Simulation summary

According to DFT-LDA, a neutral missing As atom (v(As)) (site 6 of 8) in GaAl3As4 (space group No. 160) (simulation box of 48 atoms) (remark: doubtful: the moment doesn't fit the electron count, so bands are partly filled on this k-mesh) has a net spin magnetization integrated over the cell of 0.694 Bohr magnetons and a largest on-site spin moment of 0.058 Bohr magnetons.